Simulation summary

| Compound | Case | Method | Remark | d(Ru–N) of the reacting pair at the TS [Å] | d(Ru–C) of the reacting pair at the TS [Å] |
|---|---|---|---|---|---|
| a-Si₃N₄ slab terminated by NH₂ (4.3 nm⁻²) and NH (4.3 nm⁻²) | reaction Ru(tmm)(CO)3 → Ru(tmm)(CO)2* + CO (Ru(tmm)(CO)3 = tricarbonyl(trimethylenemethane)ruthenium) at a full inhibitor layer of CF3COOH (bound by CF3COOH + NH2* → C2O2F3* + NH3; 3.4 per nm²), A = 1.16 nm² per cell | r²SCAN+rVV10 | one patch of a glass that a learned potential made; the slab has a lower form | 2.88 | 2.91 |